Simulation summary

2H-LiNbS2 / DFT-HSE06 / computed E_gap: 1.2 eV